With r2SCAN+U, we obtain for LaScB2O6 in #148 a calculated bandgap energy of 5.24 eV.
With r2SCAN+rVV10, we obtain for NpBi2O6Cl in #164 a net magnetization of 0.00 μB/atom.
With DFT-PBE, we obtain for GaTbF6 in #74 a mass density of 3.33 g/cc and an E_hull (compound itself excluded from the hull) of 20 meV/atom.
Calculations on CuMg3Li3 in #160 with DFT-r2SCAN yield a net magnetization of 0.00 μB/atom.